First-principles data

Compound & Symmetry & Case & Method & Remark & Result \\
\hline
intermetallic Ta$_2$Mo & C2/m & - & PBEsol+DMFT & - & largest lasting moment of a d shell in the paramagnet 0.056 μB; largest instantaneous moment of a d shell 1.715 μB; mass enhancement of the quasiparticles 1.023 \\
intermetallic ZrCuGa & Pnma & (100) facet, film 6.5 angstroms in thickness & r2SCAN+SOC & - & density of states within about 0.2 eV of the Fermi level 0.916 states/eV per atom \\
intermetallic Rh$_2$Co$_3$Ni & C2/m & - & PBEsol+DMFT & - & largest lasting moment of a d shell in the paramagnet 0.877 μB; largest instantaneous moment of a d shell 1.672 μB; mass enhancement of the quasiparticles 2.064 \\
magnesium boron nitride (Mg$_3$BN$_3$) & P4/mmm & antimony atom occupying a boron lattice site, 1 out of 8 & PBEsol & doubtful & substitution energy 5.60 eV \\
In$_2$PAs & Pmn2$_1$ & (100) facet, film 10.6 angstroms in thickness & rev-vdW-DF2 & - & calculated smallest direct gap 0.754 eV \\
MgCdZn2S4 & I-42m & Cu substituting for Zn, 1 in 8 & r2SCAN+D3(BJ)-ATM & - & substitution energy 2.08 eV \\
Ca2MgPt4Al3 & P-4m2 & neutral Ca vacancy, 40-atom cell & LDA & - & density of states within about 0.4 eV of the Fermi level 0.400 states/eV per atom \\
palladium nickel selenide (PdNi$_2$Se$_2$) & C2/m & neutral palladium vacancy (site 1 of 3), simulation box of 40 atoms & r2SCAN & - & density of states within about 0.4 eV of the Fermi level 0.753 states/eV per atom \\
hafnium telluride (Hf$_5$Te$_4$) & I4/m & (110) facet, film 7.5 angstroms in thickness & HSE03 & - & work function 3.49 eV \\
sodium indium germanide (NaInGe) & F-43m & neutral germanium vacancy, 24 atoms per supercell, pure elements as reference & LDA & - & formation energy 0.60 eV \\
intermetallic HfRhNi$_2$ & P4/mmm & neutral carbon interstitial, simulation box of 32 atoms & r2SCAN & - & largest shift of a host atom 0.084 Å \\
calcium hexafluorotitanate (CaTiF$_6$) & R-3m & - & PBEsol & - & volume 12.0 Å³ per atom \\
monoclinic lanthanum tantalate & P2$_1$/c & strontium atom occupying a lanthanum lattice site, 1 out of 4 & r2SCAN & - & substitution energy 4.18 eV \\
NbWSi$_3$C$_5$ & P3m1 & vanadium atom occupying a niobium lattice site, 1 out of 4 & BLYP & - & density of states within about 0.4 eV of the Fermi level 0.323 states/eV per atom \\
Ag$_3$PSe$_4$ & Pmn2$_1$ & gallium atom occupying a phosphorus lattice site, 1 out of 4 & HSE06 & - & calculated widest gap near the Fermi level 1.241 eV; calculated gap between filled and empty levels 0.000 eV \\
intermetallic Mn$_5$Co$_2$ & C2/c & (110) facet, film 7.9 angstroms in thickness & PBEsol & doubtful & surface energy 3.47 J/m² \\